Crystal	Case	Functional	Remark	Shift on doping of the fourth-lowest level into which the conduction band edge splits (minority spin) [eV]	Spectral weight of the fourth-lowest level into which the conduction band edge splits (minority spin) [%]
tin-doped 2H-WSe<sub>2</sub> (P63/mmc) at a doping level of 6.7×10²⁰ atoms/cm³ (4.17% W-site substitution)	bulk layered crystal, ordered array of neutral dopants, lattice fixed at undoped r2SCAN+rVV10, site symmetry -6m2, no SOC	LAK on r2SCAN+rVV10 geometries	not checked against measurements; another form is close in energy, and other methods may prefer it	0.384	7